Computed values

Crystal	System	Functional	Remark	Result
(0001)-oriented β-Si3N4 with surface concentrations of 6.0 × 10¹⁴ NH2/cm² and 6.0 × 10¹⁴ NH/cm²	N atom (in C12H29N3Ta; bonded to 2 C and Ta; one of 2 alike) of the adsorbed product of the step N-H* + Ta(NtBu)(NEt2)3 → N-Ta(NtBu)(NEt2)2* + HNEt2, adsorbate coverage of 0.67 per nm²	PBEsol ΔSCF on r2SCAN+rVV10 geometries	its lab check passed, but had no case like this; the product may have lower forms	N 1s core ionization energy (relative to the vacuum level of the surface with no adsorbate, calibrated using one experimental peak) 402.17 eV; N 1s relative binding energy (substrate line set to zero) 1.62 eV
Si0.5Ge0.5(100)-(2×1), with one H on each dimer atom	N atom (in C6H18AlN3; bonded to 2 C and Al, and to Si of the surface) of reacted Al(NMe2)3 (inserted into a surface Ge-Si bond), coverage 0.82 per nm²	r2SCAN ΔSCF on r2SCAN+rVV10 geometries	its lab check passed, but had no case like this; one random arrangement of the alloy; other products may be lower	N 1s core ionization energy (relative to the vacuum level of the surface with no adsorbate, calibrated using one experimental peak) 404.42 eV
amorphous Al2O3 with 7.2 OH per nm²	N atom (in C16H41HfN4; bonded to 2 C and Hf; one of 3 alike) of reacted Hf(NEt2)4 (turned into C16H41HfN4 (with H from the slab, on O)), coverage 0.45 per nm²	r2SCAN ΔSCF on r2SCAN+rVV10 geometries	its lab check passed, but had no case like this; one small patch, and a learned potential made the glass; the surface is metastable, as it has a lower form; other products may be lower	N 1s core ionization energy (relative to the vacuum level of the surface with no adsorbate, calibrated using one experimental peak) 402.24 eV
(111) face of TiN with NH filling all positions of the missing next nitrogen layer	surface N atom (bonded to H and 3 Ti, and to Hf of the adsorbate; donating an H bond to I; 0.1 Å above the adsorbate-free surface's top heavy atom; one of 3 alike) beside intact adsorbed HfI4, adsorbate coverage of 1.08 per nm²	RPBE ΔSCF on r2SCAN+rVV10 geometries	its lab check passed, but had no case like this; an idealized termination	N 1s binding energy (referenced to the Fermi level, calibrated to one measured line) 396.84 eV; N 1s relative binding energy (substrate line set to zero) -0.38 eV